DFT results

Within RPBE, rhombohedral Pt4Cu3Au12 (R3) (slab: large) (remark: +0.43 eV on another face) is found to have a DFT-RPBE ΔΔE_ads(H − S) of 0.89 eV.